{"compound": "reaction Mo((CH3)3CN)2Cl* → Mo((CH3)3CN)2* + Cl* on Mo(110)", "method": "harmonic transition-state theory on rev-vdW-DF2", "remark": "this method missed its lab check on barriers; the barrier may be too low, as DFT didn't follow the whole path", "log10 of the forward rate constant in s⁻¹ (200 °C)": 10.5, "log10 of the forward rate constant in s⁻¹ (300 °C)": 10.8, "log10 of the forward rate constant in s⁻¹ (400 °C)": 11.0}
{"compound": "the reaction CHC* + O* → C2* + OH* on Ru(10-11)", "method": "harmonic transition-state theory on RPBE//rev-vdW-DF2", "log10 of the forward rate constant in s⁻¹ (200 °C, per site at unit coverages)": -3.3, "log10 of the forward rate constant in s⁻¹ (300 °C, per site at unit coverages)": -0.5, "log10 of the forward rate constant in s⁻¹ (400 °C, per site at unit coverages)": 1.5, "log10 of the backward rate constant in s⁻¹ (300 °C, per site at unit coverages)": 8.8}